Calculations on P in an interstitial position in Ti (space group No. 194) (most stable site, P next to 6 Ti) with r²SCAN yield a P Bader charge of -2.02 e and a volume of the P atom's Bader basin of 20.7 Å^3.
Calculations on self-trapped holes (a peroxide at charge +2) in amorphous InGaZnO4 (cooled at 270 K/ps) (Fermi level at the conduction band minimum, against the perfect film) with r²SCAN (remark: a learned potential made the glass; not checked against measurements, and a related check on crystals missed) yield a formation-energy standard deviation over sites, Fermi level set at the VBM, charge +2 of 0.34 eV.
Calculations on an Au-on-Ge substitution in cristobalite-like GeSe₂ (space group No. 122) with HSE yield a r_min(Au–Se), charge state q = -2 of 2.52 Å, a Δr(Au) from the lattice site, q = -2 of 0.08 Å, a r_min(Au–Se), charge state q = -3 of 2.46 Å and a Δr(Au) from the lattice site, q = -3 of 0.76 Å.
With HSE, we obtain for a Ni-on-Ti substitution in anatase (TiO₂) (net spin 1 μB at charge -1 and 2 μB at charge -2) (remark: a lower electronic state was found; the host also self-traps holes; such barriers missed their lab check, and real ones can be far lower) a Marcus-theory energy barrier to hole capture, initial charge -2 of 0.02 eV.
Calculations on an O atom (bonded to 3 Hf at 2.03 to 2.27 Å and 1 La at 2.28 Å; bonded to the added La; 3.4 Å into the amorphous HfO2 from the electrode's outer plane) at La on Hf's site (2.7 Å into the amorphous HfO2 from the electrode's outer plane) in a stack of Ti₃AlC(001)/a-HfO₂/Ti₃AlC(001) MIM structure with PBEsol ΔSCF on r2SCAN geometries (remark: atoms' shifts narrowly missed their lab check; one small model of the interface; the stack's own moments are left out; the oxide's binding energies are probably too high) yield an O 1s core-electron binding energy (CEBE) from the Fermi level, with one-line calibration to experiment of 531.25 eV.
Calculations on an O atom (bonded to 4 In at 2.15 to 2.19 Å) in amorphous oxide of In and Ga in the atomic ratio 3:1 (defect-free, quenched sample 6) with r²SCAN (remark: such values missed their lab check; a learned potential made the glass) yield a ¹⁷O quadrupole coupling C_Q (eQV_zz/h) of -2.20 MHz and an EFG asymmetry parameter η of 0.78.
Calculations on Au in an interstitial position in 4H-SiC (4H polytype, charge 0, spin 1/2, about C1 symmetry, nucleus: Au with 3 C at 1.98 to 2.41 Å and 4 Si at 2.15 to 2.58 Å, part of the defect, 2.15 Å from the atom with the most spin) with HSE (remark: this charge is never the stable one) yield a spin density integrated over the atom's Voronoi cell of 0.005 electrons and a p contribution to the site's PAW-sphere spin magnetisation of 0.006 electrons.
With r²SCAN, we obtain for an O atom (bonded to 1 In and 2 Ga; 2.34 Å from the defect) at an O vacancy with one H 2.9 Å away (charge -1; as H on metal; the missing O was bonded to 1 In and 2 Ga; the metals nearest to the vacant site are Ga at 1.4 Å, Ga at 1.6 Å, In at 2.2 Å, Ga at 2.8 Å and Ga at 3.5 Å) in amorphous 2:3:1 indium-gallium-zinc oxide (remark: such values missed their lab check; a learned potential made the glass; metals trap two of the electrons, and in HSE06 such forms are almost never as stable as charge +1) a ¹⁷O quadrupole coupling C_Q (eQV_zz/h) of 6.07 MHz and an EFG asymmetry parameter η of 0.32.
With HISS, we obtain for a Sb-on-Al substitution in rhombohedral perovskite LaAlO₃ (net spin 0 μB at charge +2 and 1 μB at charge +1) (remark: one charge is never the lowest (negative U); from an extrapolated curve; such values missed their lab check) an energy released on relaxing charge state +1 from the equilibrium geometry of charge state +2 to its own of 1.83 eV and a Huang–Rhys factor S for relaxation in charge state +1 from the geometry of charge state +2 of 26.
With HSE06 on r2SCAN geometries, we obtain for an O atom (bonded to 1 In and 2 Ga; 2.92 Å from the defect) at an O vacancy holding one H (charge -1; as H on metal; the missing O was bonded to 1 In and 2 Ga; nearest metals In at 1.9 Å, Ga at 2.0 Å, Ga at 2.8 Å, Ga at 3.5 Å and Ga at 3.6 Å) in amorphous oxide of In and Ga in the atomic ratio 1:5 (remark: such values missed their lab check; a learned potential made the glass; it may ionize in a larger cell; metals trap two of the electrons, and in HSE06 such forms are almost never as stable as charge +1) a ¹⁷O quadrupole coupling C_Q (eQV_zz/h) of 5.12 MHz.
With GGA-PBEsol, we obtain for the band of the Hf-O stretch of OH bonded to Hf (mixed with the motion of the slab's own bonds; the higher in wavenumber of 2 such; one mode per cell) at the reacting site before the step O-H* + O-Hf(OH)3* → (O)2Hf(OH)2* + H2O (earlier: HfCl4 binds at O-H and loses Cl as HCl, then H2O replaces the grafted group's Cl with OH, releasing HCl (three times)) on amorphous SiO₂ with 4.1 OH/nm² (1.5 nm² cell) (remark: one small patch, and a learned potential made the glass) an average length of the bonds undergoing the stretching vibration of 1.916 Å.
Calculations on La in place of Hf at the 180° domain wall on (010) in polar orthorhombic (Pca21) HfO2 (with the tetragonal pattern kept and the polar layers in register, at +1% biaxial strain across the polar axis, charge -1, defect at (0, 0, 0) of the non-polar parent's cell, one defect per 53 Å² of wall) with r2SCAN+rVV10 (remark: not checked against measurements; uncorrected for its images' field, which can attract the wall) yield a binding energy between defect and domain wall, Eb > 0 for attraction of 0.246 eV and an absolute energy difference between the two domains of 0.000 eV.
Calculations on an Os-on-Al substitution in sapphire (Al₂O₃) (charge +2, spin 3/2, about C3 symmetry, nucleus: O with 4 Al at 1.79 to 1.98 Å, 3.81 Å from the atom with the most spin, mean of 3 alike) with DD-PBE0 on HSE06 geometries yield an isotropic ¹⁷O HFCC of -1.09 MHz, an axial component of the ¹⁷O hyperfine tensor, (A∥ − A_iso)/2 of -0.43 MHz, an eQV_zz/h at the ¹⁷O nucleus of 2.27 MHz and a spin density integrated over the atom's Voronoi cell of 0.004 electrons.
With LAK on r2SCAN geometries, we obtain for an O atom (bonded to 1 In and 2 Ga; 2.47 Å from the defect) at interstitial H (charge -1; as a hydroxyl; nearest metals Ga at 2.4 Å, In at 2.5 Å, In at 2.6 Å, Ga at 3.1 Å and In at 3.2 Å) in amorphous oxide of In and Ga in the atomic ratio 1:1 (remark: such values missed their lab check; a learned potential made the glass; metals trap two of the electrons, and in HSE06 such forms are almost never as stable as charge +1; includes a lasting rearrangement of the glass) a ¹⁷O quadrupole coupling C_Q (eQV_zz/h) of 4.28 MHz.
With TASK, we obtain for O-site N near the a-SiO₂/a-InGaZnO₄ interface (2.5 Å into the amorphous InGaZnO4 from interface 1, at a site bonded to 1 Ga + 1 In + 1 Zn) (remark: one site in one model; a metastable level in HSE06; a nearby site is lower; a lower state of another sort isn't counted; includes a wider rearrangement of the stack; not converged with the cell's size; an unsure charge correction; its depth differs with its charge; the same calculation in HSE06 missed its lab check) a thermodynamic charge-state transition energy (+5/+4) measured from the valence band top of amorphous InGaZnO₄ of 1.23 eV.
With PBEsol on HSE06 geometries, we obtain for a F-on-O substitution neighboring a F-on-O substitution in ferroelectric orthorhombic HfO₂ (charge -1, spin 1/2, on the O site with 3 Hf at a mean 2.10 Å and the O site with 4 Hf at a mean 2.18 Å, about C1 symmetry, nucleus: Hf with 6 O at 2.09 to 2.26 Å, 3.19 Å from the atom with the most spin) (remark: hardly checked against measurements for such a metal; this charge is never the stable one; the electron may be partly the host's own; the orbital term is left out, and may be large; the isotropic part lacks core polarization) an isotropic hyperfine coupling constant of ¹⁷⁷Hf of -11.3 MHz and a dipolar ¹⁷⁷Hf hyperfine coupling constant T (A∥ = a_iso + 2T) of 6.55 MHz.